{"compound": "trigonal ordered HgS₀.₅Se₀.₅", "space_group": "P3m1, #156", "method": "Stillinger-Weber (force field)", "Hill shear modulus [GPa]": 21.28, "Hill-averaged Young's modulus [GPa]": 57.04, "elastic stiffness constant C11 [GPa]": 89.76, "elastic stiffness constant C12 [GPa]": 46.86, "elastic stiffness constant C13 [GPa]": 42.13, "elastic stiffness constant C33 [GPa]": 93.52}
{"compound": "trigonal CdB₂I₈", "space_group": "P-3m1, #164", "method": "DFT (LDA)", "conduction-band effective mass [m_0]": 0.74}
{"compound": "RuPb2TaO6", "space_group": "Fm-3m", "method": "DFT-r2SCAN", "mean density of states in a window of roughly ±0.2 eV centred on E_F [states/eV per atom]": 0.309, "electron spin polarization in an energy window around E_F [%]": -99.77, "highest spin magnetic moment among all atomic sites [Bohr magnetons]": 0.800}
{"compound": "rhombohedral ordered Ga₀.₂Al₀.₈Sb", "space_group": "R3m, #160", "method": "DFT (LDA)", "conduction-band effective mass [m_0]": 0.08}
{"compound": "GeScInTe4", "space_group": "R3m", "method": "DFT (LDA)", "elastic stiffness constant C33 [GPa]": 58.90, "elastic stiffness constant C44 [GPa]": 3.70}
{"compound": "monoclinic Si₄CGe₃", "space_group": "Pm, #6", "method": "GFN1-xTB (tight binding)", "volume per atom [Å3/atom]": 20.2}
{"compound": "tin oxide (SnO)", "system": "2D form, uniaxial ε = +4.8% along the shortest lattice translation", "method": "DFT-PBE", "remark": "without LO-TO splitting", "highest Γ-point phonon frequency [cm⁻¹]": 509}
{"compound": "GeSb₂Se₄", "system": "2D form, uniaxial strain of -2% in the sheet plane, transverse to the shortest primitive vector", "method": "rev-vdW-DF2", "remark": "doubtful: the gap is so narrow that the bands may be crossed or inverted", "calculated electronic band gap [eV]": 0.11}
{"compound": "trigonal intermetallic Au₃Pd₃In₂Sn", "space_group": "P3m1, #156", "method": "DFT-PBE", "D_calc [g/cm³]": 11.93, "mean NN distance [angstrom]": 2.758, "lattice parameter a [angstrom]": 4.581, "cell parameter along the c axis [angstrom]": 9.639, "average Pd-site bond length (10 nearest neighbors) [angstrom]": 2.949}
{"compound": "cubic copper strontium hydride (CuSrH₃)", "space_group": "Pm-3m, #221", "method": "DFT-PBEsol", "D_calc [g/cm³]": 5.027, "mean NN distance [angstrom]": 2.007, "lattice parameter a [angstrom]": 3.707, "average Cu-site bond length (6 nearest neighbors) [angstrom]": 1.853}
{"compound": "hexagonal molybdenum titanium sulfide (Mo₃TiS₈)", "space_group": "P-6m2, #187", "method": "DFT (LDA)", "volume per atom [Å3/atom]": 17.0}
{"compound": "hexagonal intermetallic MoSn₂", "space_group": "P6₂22, #180", "method": "PET-OMat-S (machine-learned potential)", "volume per atom [Å3/atom]": 20.0}